amorphous phase of In-Ga-Zn-O with 1:3:6 cation stoichiometry, Zn atom (bonded to 4 O; to 5 O without the defect; 2.91 Å from the defect) at an O vacancy (charge 0; the missing O was bonded to 1 Ga and 3 Zn; nearest metals Zn at 1.4 Å, Zn at 1.6 Å, Zn at 2.0 Å, Ga at 2.5 Å and Zn at 2.9 Å) by r2SCAN (remark: such values missed their lab check; a learned potential made the glass) → quadrupole coupling C_Q of ⁶⁷Zn 42.5 MHz, field-gradient asymmetry η 0.42
melt-quenched amorphous InGaZnO4 (quench rate 3 K/ps), Zn atom (bonded to 4 O; 3.44 Å from the defect) at an O vacancy holding two H (charge 0; as two H on metals; the missing O was bonded to 2 In and 1 Zn; nearest metals In at 2.0 Å, In at 2.1 Å, Zn at 2.2 Å, Ga at 2.9 Å and Zn at 3.3 Å) by r2SCAN (remark: such values missed their lab check; a learned potential made the glass) → quadrupole coupling C_Q of ⁶⁷Zn 35.9 MHz, field-gradient asymmetry η 0.82
a-InZnO (In:Zn = 1:3), Zn atom (bonded to 4 O at 1.92 to 2.05 Å) (the lower in coupling of 2 such), defect-free, quenched sample 2 by r2SCAN (remark: such values missed their lab check; a learned potential made the glass) → quadrupole coupling C_Q of ⁶⁷Zn -16.2 MHz, field-gradient asymmetry η 0.88
amorphous phase of In-Ga-Zn-O with 1:1:2 cation stoichiometry, Zn atom (bonded to 4 O; 2.34 Å from the defect) at interstitial H (charge -1; as H on metal; nearest metals Zn at 1.7 Å, In at 2.1 Å, Zn at 2.3 Å, Ga at 2.6 Å and In at 3.2 Å) by HSE06 on r2SCAN geometries (remark: such values missed their lab check; a learned potential made the glass; usually not the lowest form at this charge; the sign means little, as η is near 1) → quadrupole coupling C_Q of ⁶⁷Zn 21.9 MHz
amorphous phase of In-Ga-Zn-O with 1:1:4 cation stoichiometry, Zn atom (neighbours O at 1.91, 1.96 and 2.02 Å; H at 1.65 Å; nearest metal Zn at 3.01 Å; 1.65 Å from the defect) at an O vacancy holding two H (charge 0; as two H on metals; the missing O was bonded to 4 Zn; nearest metals Zn at 1.9 Å, Zn at 2.0 Å, Zn at 2.1 Å, Zn at 2.1 Å and Zn at 3.7 Å) by r2SCAN (remark: such values missed their lab check; a learned potential made the glass; includes a lasting rearrangement of the glass) → quadrupole coupling C_Q of ⁶⁷Zn -13.3 MHz, field-gradient asymmetry η 0.34
amorphous In-Ga-Zn oxide (In:Ga:Zn = 3:1:2), Zn atom (bonded to 4 O at 1.90 to 2.00 Å), defect-free, quenched sample 1 by r2SCAN (remark: such values missed their lab check; a learned potential made the glass) → quadrupole coupling C_Q of ⁶⁷Zn -20.2 MHz, field-gradient asymmetry η 0.87
amorphous phase of In-Ga-Zn-O with 1:3:2 cation stoichiometry, Zn atom (bonded to 4 O; 3.49 Å from the defect) at an O vacancy holding one H (charge -1; as H on metal; the missing O was bonded to 1 In, 1 Ga and 2 Zn; nearest metals Zn at 1.4 Å, Ga at 1.6 Å, Zn at 2.3 Å, In at 2.4 Å and Ga at 3.4 Å) by r2SCAN (remark: such values missed their lab check; a learned potential made the glass; it may ionize in a larger cell; metals trap two of the electrons, and in HSE06 such forms are almost never as stable as charge +1) → quadrupole coupling C_Q of ⁶⁷Zn 19.7 MHz, field-gradient asymmetry η 0.44
a-GaZnO (Ga:Zn = 1:5), Zn atom (bonded to 4 O; 3.87 Å from the defect) at an O vacancy holding one H (charge +1; as H on metal; the missing O was bonded to 4 Zn; nearest metals Zn at 1.8 Å, Zn at 1.9 Å, Zn at 1.9 Å, Zn at 2.7 Å and Ga at 3.8 Å) by HSE06 on r2SCAN geometries (remark: such values missed their lab check; a learned potential made the glass) → quadrupole coupling C_Q of ⁶⁷Zn 22.0 MHz
a-InZnO (In:Zn = 1:5), Zn atom (bonded to 4 O at 1.92 to 2.12 Å) (the higher in coupling of 2 such), defect-free, quenched sample 1 by LAK on r2SCAN geometries (remark: such values missed their lab check; a learned potential made the glass) → quadrupole coupling C_Q of ⁶⁷Zn 23.6 MHz